We ran r²SCAN ΔSCF on r²SCAN+rVV10 geometries on a surface Hf atom (bonded to 4 F and 4 O; 2.2 Å below the adsorbate-free surface's top heavy atom) beside intact adsorbed ClF3 on fluorinated (-111) face of monoclinic-phase HfO2 carrying 18.3 fluorine atoms per square nanometer (surface concentration Γ = 0.76 nm⁻²) (remark: its lab check passed, but had no case like this; the surface is metastable, as it has a lower form; partly dissociated, with a bond stretched by over 18%; a bond of the surface opens; less sure for a transition metal in a compound) and found that its core-level Hf 4f7/2 binding-energy shift (relative to the substrate's own line) is 0.97 eV, its initial-state part of the Hf 4f7/2 shift (relative to the substrate's own line) is 0.60 eV and its final-state (screening) part of the Hf 4f7/2 shift (relative to the substrate's own line) is 0.37 eV.
We ran RPBE ΔSCF on r²SCAN+rVV10 geometries on a Hf atom (in C6H18HfN3; bonded to 3 N, and to 2 Si of the surface) of reacted HfCp(NMe2)3 (split into C6H18HfN3 (on Si and Ti) and C5H5 (on Ti)) on bare C54-TiSi2(001) (coverage 0.64 per nm²) (remark: not checked against measurements; the thin slab distorts; the surface is metastable, as it has a lower form; other products may be lower; less sure for a transition metal in a compound) and found that its core-level Hf 4f7/2 binding-energy shift (relative to Hf bonded to 3 N and 5 C in gaseous HfCp(NMe2)3, after adding the adsorbate-free surface's work function) is -1.80 eV.
When a Hf atom (bonded to 4 O, and to O of the surface) of intact adsorbed Hf(OMe)4 on a-Si2N2O with 1.7 NH2/nm², 3.4 OH/nm² and 3.4 NH/nm² (surface concentration Γ = 0.85 nm⁻²) is calculated with r²SCAN ΔSCF on r²SCAN+rVV10 geometries (remark: not checked against measurements; one small patch, and a learned potential made the glass; the surface is metastable, as it has a lower form; less sure for a transition metal in a compound), the core-level Hf 4f7/2 binding-energy shift (relative to Hf bonded to 4 O in gaseous Hf(OMe)4) is -0.28 eV, the initial-state part of the Hf 4f7/2 shift (relative to Hf bonded to 4 O in gaseous Hf(OMe)4) is 0.62 eV and the final-state (screening) part of the Hf 4f7/2 shift (relative to Hf bonded to 4 O in gaseous Hf(OMe)4) is -0.90 eV.
When a Hf atom (bonded to 4 N, and to 2 Si of the surface) of intact adsorbed Hf(NEtMe)4 on clean Si(100)-p(2×2) surface with asymmetric dimers (surface concentration Γ = 0.42 nm⁻²) is calculated with r²SCAN ΔSCF on r²SCAN+rVV10 geometries (remark: not checked against measurements; less sure, as electrons probably drifted into a level that the hole pulls down; less sure for a transition metal in a compound), the core-level Hf 4f7/2 binding-energy shift (relative to Hf bonded to 4 N in gaseous Hf(NEtMe)4) is 1.01 eV and the final-state (screening) part of the Hf 4f7/2 shift (relative to Hf bonded to 4 N in gaseous Hf(NEtMe)4) is -1.79 eV.